Computed values

formula; space group; system; method; remark; result
amorphous In-Ga-Zn oxide (In:Ga:Zn = 3:1:2); -; O atom (neighbours Ga at 1.82 Å (which has 4 O), Ga at 1.84 Å (4 O), In at 2.27 Å (6 O)), defect-free, quenched sample 4; DFT (r2SCAN); "not checked against measurements; a learned potential made the glass"; initial-state O 1s binding-energy shift (relative to its element's mean in the defect-free film) 0.31 eV
Si-H bond oxidation by H2O2 in aqueous solution (Si cluster model Si(SiH3)3-H); -; etchant conc. 1 M, 3 added explicit waters, alternate to the lowest path located, single-step oxidation mechanism; ωB97M-V/SMD//B3LYP-D4; "this method missed its lab check; a closed shell was kept, though an open one is lower; probably too high, as this functional overestimates saddles with a long O-O bond"; Gibbs energy barrier at 25 °C (largest rise from the reactants or any minimum reached first) 181.1 kJ/mol
SrSn4; Cmcm; r2SCAN structure, axes a < c < b; PBEsol + Boltzmann transport with a constant mean free path; the same calculation in r2SCAN missed its lab check; "ordinary weak-field Hall coefficient at 295 K (negative if electron-like) (field along a) -0.486 ×10⁻¹⁰ m³/C; ordinary weak-field Hall coefficient at 295 K (negative if electron-like) (field along b) 1.41 ×10⁻¹⁰ m³/C; ordinary weak-field Hall coefficient at 295 K (negative if electron-like) (field along c) -1.50 ×10⁻¹⁰ m³/C; ordinary weak-field Hall coefficient at 295 K (negative if electron-like) (averaged over directions) -0.191 ×10⁻¹⁰ m³/C"
gas-phase reaction Cu(NEt2) → CuH + EtN=CHMe; -; -; ωB97M-V//PBE0-D3(BJ); not checked against measurements; "activation enthalpy at 298 K (one step) 132.6 kJ/mol; Gibbs energy of activation at 298 K and 1 bar (one step) 133 kJ/mol; Gibbs energy of activation at 500 K and 1 bar (one step) 134 kJ/mol; Gibbs energy of activation at 700 K and 1 bar (one step) 134 kJ/mol"
Si0.5Ge0.5(100), with OH on each dimer's Si and H on its Ge, on alternate sides of the row; -; "band of the Ge-H stretch of GeH bonded to two Ge and Si (mixed with the Ge-H stretch of GeH bonded to Ge and two Si; one mode per cell), A_cell = 1.2 nm²"; DFT-PBEsol; "not checked against measurements; one random arrangement of the alloy"; infrared intensity (per cell, field normal to the surface) 60 km/mol
bcc Mo Σ3(110) twist GB with Ta solute; -; substitutional (Mo replaced), solute loading 1.19 atoms per nm²; PBEsol + Landauer transport; "the same calculation in r2SCAN missed its lab check on pure metals' clean boundaries; the solute hardly binds there; the solute's site lies off the boundary plane; may not be converged"; "specific resistance added to the clean boundary's 0.013 fΩ m²; specific resistance 0.754 fΩ m²; mean electron reflection probability 47.5 %; Landauer conductance per area 0.6293 ×10¹⁵ S/m²"
wurtzite ZnO with Cd on 4.17% of the cation sites; -; stress-free, one quasi-random Zn46Cd2O48 cell; hybrid DFT (HSE06); not checked against measurements; "static permittivity perpendicular to c (at fixed strain) 8.21; static permittivity along c (at fixed strain) 9.15"
the gas-phase dissociative electron attachment e⁻ + guan → (CH3)2NCNCH(CH3)2⁻ + NiPr; -; parent molecule: the neutral radical of the N,N'-diisopropyl-2-dimethylamidoguanidinato ligand; ωB97M-V//ωB97X-D3(BJ); not checked against measurements; thermochemical threshold energy at 0 K 2.30 eV
the aqueous reaction HOCl + SiH(SiH3)3 → HCl + SiH(SiH3)2(OSiH3); -; undissociated molecules at 1 mol/L in pure water, no explicit solvent; PBE0-D3(BJ)/SMD//B3LYP-D4; checked against only a few measurements; Gibbs energy of reaction at 25 °C -368.1 kJ/mol
CH3C(C)CH2* on Ir(111); -; -; rev-vdW-DF2; this method missed its lab check; formation energy (against CH4(g) and H2(g)) 2.65 eV
nitrogen substituting for oxygen in amorphous InGaZnO4 generated with a cooling rate of 270 K/ps; -; charge -1, as a nitride ion, with N bonded to Ga at 1.84 Å, Zn at 1.92 Å, Zn at 2.00 Å, In at 2.13 Å; DFT (r2SCAN); a learned potential made the glass; "highest harmonic wavenumber of the defect's atoms, with the host held 735 cm-1; Bader charge of that N -1.53 e"
3C-silicon carbide; F-43m; P on the Si site, 1×10²⁰ cm⁻³ of defects in the +1 charge state, neglecting phonon-carrier scattering; PBEsol (partly with r2SCAN force constants) + T-matrix and Boltzmann transport; "the same calculation in r2SCAN missed its lab check on dopants that give free carriers; the defect's scattering is probably a little low"; "lattice thermal conductivity at 200 K 846 W/(m K); lattice thermal conductivity at 400 K 310 W/(m K); lattice thermal conductivity at 600 K 188 W/(m K)"
the reaction (EtCp)* → cyclo[C(CHCH3)CHCHCHCH]* + H* on Ni/Si-terminated NiSi(111); -; -; RPBE//rev-vdW-DF2; not checked against measurements; reaction energy (each species adsorbed separately) 0.12 eV
cubic scandium trialuminide; Pm-3m; freestanding (111) thin film (t = 1.18 nm), slab of 5 atomic layers, ordered N adlayer (3.5 atoms/nm²) on the top surface, 300 K, transport along [1-21]; RPBE on rescaled r2SCAN geometries; not checked against measurements; "ballistic conductance per width (Fermi level shifted by -0.2 eV) 5.62 G₀/nm; ballistic conductance per width (Fermi level shifted by -0.1 eV) 5.48 G₀/nm; ballistic conductance per width (Fermi level shifted by +0.1 eV) 4.31 G₀/nm; ballistic conductance per width (Fermi level shifted by +0.2 eV) 4.62 G₀/nm"
cubic cobalt aluminide; Pm-3m; freestanding (110) thin film (t = 3.99 nm), [001] transport, 20 ML slab, 300 K; RPBE on rescaled PBEsol geometries; not checked against measurements; "ballistic conductance per width (Fermi level shifted by -0.2 eV) 24.2 G₀/nm; ballistic conductance per width (Fermi level shifted by -0.1 eV) 24.1 G₀/nm; ballistic conductance per width (Fermi level shifted by +0.1 eV) 31.3 G₀/nm; ballistic conductance per width (Fermi level shifted by +0.2 eV) 41.6 G₀/nm"
the reaction CHCCHCHC* → CCHCHC* + CH* on Mo/Si-terminated tetragonal MoSi2(110); -; -; optB88-vdW//rev-vdW-DF2; the same calculation in rev-vdW-DF2 missed its lab check; activation barrier from the adsorbed reactant 1.33 eV